Computed values

gas-phase reaction Ti(N(CH3)2)3Cp → Ti(N(CH3)2)3 + Cp by a collision-limit estimate on r²SCAN-D4//PBE0-D3(BJ) with Lindemann falloff (remark: not checked against measurements) → log10 of the upper limit to the rate constant in s⁻¹ at 300 °C in 100 Pa of N<sub>2</sub> -9.5